Crystal & Space group & Case & Theory & Remark & ΔH$_f$ [eV per atom] \\
\hline
GeO$_7$Sc$_2$Ti & No. 8 & - & MS2 & doubtful: it includes the strain energy of another functional's geometry & -2.99 \\
tin germanide (SnGe$_{11}$) & No. 156 & - & RPBE & - & 0.04 \\
AlBN$_2$ & No. 5 & - & PET-OMat-S (machine-learned potential) & - & -1.12 \\
CaMnGa3 & P4/mmm & - & DFT (PBE) & - & -0.25 \\
indium lithium oxide (InLi$_3$O$_2$) & No. 67 & - & DFT (PBE) & doubtful: it includes the strain energy of another functional's geometry & -1.29 \\
Pt$_2$S$_3$Se$_3$V & No. 156 & - & MACE-MPA-0 (machine-learned potential) & doubtful: it includes the strain energy of another functional's geometry & -0.42 \\
platinum iridium nickel silicide (Pt$_2$IrNiSi$_4$) & No. 6 & - & DFT (PBE) & - & -0.65 \\
InAlNSb & P3m1 & - & r2SCAN+SOC & - & -0.09 \\
HfSSe & No. 164 & P-3m1 order with 38% unlike pairs & DFT (r2SCAN) & doubtful: it includes the strain energy of another functional's geometry & -1.68 \\
D03 TaW$_3$ & - & - & TPSS & doubtful: it includes the strain energy of another functional's geometry & -0.06 \\
ordered HTa$_{0.5}$Nb$_{0.5}$O$_3$ & No. 146 & - & DFT (PBE) & doubtful: it includes the strain energy of another functional's geometry & -1.73 \\
Ta-Ga compound Ta$_3$Ga & No. 65 & - & DFT (r2SCAN) & - & -0.11 \\